{"formula": "(110) LiB13C2 surface", "sg": "Imma, #74", "case": "top layer B, then C, from the bulk band edges", "xc": "r2SCAN meta-GGA", "ionization energy [eV]": 5.76}
{"formula": "Pb3SnTe4", "sg": "Pm-3m", "case": "(100) surface, ending in PbSnTe2 over Pb2Te2, from the bulk band edges", "xc": "HSE06 hybrid DFT", "ionization energy [eV]": 4.09}
{"formula": "(0001) BaMg2FeH8 surface", "sg": "P-3m1, #164", "case": "top layer 3 H, then Mg, from the bulk band edges", "xc": "HSE06 hybrid DFT", "ionization energy [eV]": 5.57}
{"formula": "(001) Cs2MoS4 surface", "sg": "Pnma, #62", "case": "top layer Cs, then 2 S, from the bulk band edges", "xc": "HSE06 hybrid DFT", "ionization energy [eV]": 5.52}
{"formula": "(100) half-Heusler NbRuSb surface", "case": "top layer a half-occupied layer of Ru, then NbSb, from the bulk band edges", "xc": "r2SCAN meta-GGA", "ionization energy [eV]": 4.23}
{"formula": "(101) AgCuIn2Te4 surface", "sg": "I-4, #82", "case": "top layer Ag, then Te, from the bulk band edges", "xc": "HSE06 hybrid DFT", "ionization energy [eV]": 5.28}
{"formula": "(110) pyrochlore Dy2Sn2O7 surface", "case": "top layer a half-occupied layer of O, then a half-occupied layer of DySn, a half-occupied layer of O and DySnO3, from the bulk band edges", "xc": "r2SCAN meta-GGA", "remark": "4f levels left out", "ionization energy [eV]": 6.47}
{"formula": "(100) ullmannite-type IrSbSe surface", "sg": "P213, #198", "case": "top layer SbSe, then 2 Ir, from the bulk band edges", "xc": "r2SCAN meta-GGA", "ionization energy [eV]": 5.55}
{"formula": "La2HfVN5", "sg": "Cmc21", "case": "(010) surface, ending in N over N, from the bulk band edges", "xc": "HSE06 hybrid DFT", "ionization energy [eV]": 5.92}
{"formula": "CoTiO3", "sg": "R-3", "case": "(0001) surface, ending in Co over 3 O, from the bulk band edges", "xc": "HSE06 hybrid DFT", "ionization energy [eV]": 5.77}
{"formula": "(20-1) Ag2RuO2F4 surface", "sg": "C2/m, #12", "case": "top layer 2 F, then Ag, from the bulk band edges", "xc": "r2SCAN+rVV10", "ionization energy [eV]": 7.45}
{"formula": "(100) Zr3N4 surface", "sg": "Pnma, #62", "case": "top layer ZrN, then N, from the bulk band edges", "xc": "r2SCAN meta-GGA", "ionization energy [eV]": 4.81}
{"formula": "(001) Ag5Hg4P8Cl5 surface", "sg": "C2/m, #12", "case": "top layer a half-occupied layer of Ag, then 2 Cl, from the bulk band edges", "xc": "HSE06 hybrid DFT", "ionization energy [eV]": 6.76}
{"formula": "(011) Cs3HgCl5 surface", "sg": "Pnma, #62", "case": "top layer Cl, then Cl and Hg, from the bulk band edges", "xc": "HSE06 hybrid DFT", "ionization energy [eV]": 7.65}
{"formula": "(100) Nb3Se5Cl7 surface", "sg": "P21/m, #11", "case": "top layer 2 Cl, then Se, Nb and Se2Cl, from the bulk band edges", "xc": "r2SCAN+rVV10", "ionization energy [eV]": 6.04}
{"formula": "(113) CaAl2Se2S2 surface", "sg": "Cccm, #66", "case": "top layer CaAl2, then S, from the bulk band edges", "xc": "r2SCAN meta-GGA", "ionization energy [eV]": 6.28}
{"formula": "(001) Sn2P2Se6 surface", "sg": "P21/c, #14", "case": "top layer Se, then Sn, from the bulk band edges", "xc": "r2SCAN+rVV10", "ionization energy [eV]": 5.51}
{"formula": "Al7BN8", "sg": "Cm", "case": "(010) surface, ending in Al3BN4 over N, from the bulk band edges", "xc": "r2SCAN meta-GGA", "ionization energy [eV]": 6.24}
{"formula": "(001) NiSn(SO4)2 surface", "sg": "C2/m, #12", "case": "top layer a half-occupied layer of Sn, then O, from the bulk band edges", "xc": "r2SCAN+U", "ionization energy [eV]": 6.52}
{"formula": "(103) Sr3Lu2O6 surface", "sg": "I4/mmm, #139", "case": "top layer Sr, then 2 O, from the bulk band edges", "xc": "r2SCAN meta-GGA", "ionization energy [eV]": 3.25}
{"formula": "(011) Sr2SiS4 surface", "sg": "P21/m, #11", "case": "top layer SrS, then S, from the bulk band edges", "xc": "r2SCAN meta-GGA", "ionization energy [eV]": 5.38}
{"formula": "(101) Ti2Pt2GaSb surface", "sg": "I-42d, #122", "case": "top layer TiSb, then Pt and TiGa, from the bulk band edges", "xc": "HSE06 hybrid DFT", "ionization energy [eV]": 4.71}
{"formula": "(101) FeAl3 surface", "sg": "P42/mnm, #136", "case": "top layer Fe, then Al, from the bulk band edges", "xc": "r2SCAN meta-GGA", "ionization energy [eV]": 4.94}
{"formula": "(101) AgInTeSe surface", "sg": "I212121, #24", "case": "top layer Ag, then Se, from the bulk band edges", "xc": "r2SCAN+rVV10", "ionization energy [eV]": 5.40}